First-principles data

## amorphous HfO2 with 6.7×10¹⁴ OH/cm², full inhibitor layer of pyridine (bound by pyridine → pyridine*), supercell area 1.19 nm², surface density 1.7 molecules per nm²
transition-state theory on optB88-vdW//r²SCAN+rVV10 results
remark: r2SCAN+rVV10 missed its lab check on layers' densities and losses; one more molecule would fit; one patch of a glass that a learned potential made; this layer may not form
log10 k_des (k_des in s⁻¹) for desorption of the intact molecule at 150 °C: 7.7
log10 k_des (k_des in s⁻¹) for desorption of the intact molecule at 250 °C: 9.5
log10 k_des (k_des in s⁻¹) for desorption of the intact molecule at 350 °C: 10.7
log10 k_des (k_des in s⁻¹) for desorption of the intact molecule at 450 °C: 11.5